Computed values

aluminum nitride (AlN), S_{N} center, charge 0, spin 1/2, about Cs symmetry, nucleus: S with 4 Al at 2.21 to 2.31 Å, part of the defect, 2.31 Å from the atom with the most spin by hybrid DFT (HSE06) => ³³S nuclear quadrupole coupling constant 1.56 MHz, ηQ 0.23, ∫(ρ↑ − ρ↓) dV over the atom's Voronoi cell 0.001 electrons
low quartz (silica), Cu_{i}-S_{O} complex, charge 0, spin 1/2, about C1 symmetry, nucleus: S with 2 Si at 2.04 to 2.42 Å and 1 Cu at 2.22 Å, part of the defect, 2.22 Å from the atom with the most spin by hybrid DFT (HSE06) (remark: this charge is never the stable one) => ³³S nuclear quadrupole coupling constant 15.4 MHz, ηQ 0.45, ∫(ρ↑ − ρ↓) dV over the atom's Voronoi cell 0.231 electrons, s-orbital spin population in the atom's PAW sphere 0.018 electrons, spin-up minus spin-down p occupation in the atom's PAW sphere 0.142 electrons, integrated d spin density inside the atomic PAW sphere 0.006 electrons
diamond cubic Si (Fd-3m), Bi on Si's site next to S on Si's site, charge 0, spin 1/2, about Cs symmetry, nucleus: S with 3 Si at 2.30 to 2.33 Å, part of the defect, 2.33 Å from the atom with the most spin by PBEsol on HSE06 geometries (remark: probably depends on the cell's size) => ³³S nuclear quadrupole coupling constant 23.4 MHz, ∫(ρ↑ − ρ↓) dV over the atom's Voronoi cell 0.035 electrons
rutile SnO2 (P42/mnm), S on O's site, charge +1, spin 1/2, about C2v symmetry, nucleus: S with 3 Sn at 2.36 to 2.40 Å, part of the defect and with the most spin by PBEsol on HSE06 geometries (remark: this charge is never the stable one) => ³³S nuclear quadrupole coupling constant -17.2 MHz, ∫(ρ↑ − ρ↓) dV over the atom's Voronoi cell 0.578 electrons